First-principles data

Q: What does HISS give for the tetragonal MnTl$_2$SiSe$_4$(100) surface (I$\bar{4}$2m, no. 121) (thickness t = 7.9 Å) (remark: not the ground state)?
A: The ionization potential is 6.45 eV.

Task: estimate the SevenNet-l3i5 (machine-learned potential) result for trigonal WV$_2$ (P$\bar{3}$m1, no. 164).
Answer: K$_0$ 206 GPa